hexagonal ordered PbSi1.5Ge0.5 (#187)
functional: GGA-PBE
alloy formation enthalpy from the P-6m2 parent compounds PbGe2 and PbSi2: 15.71 meV/atom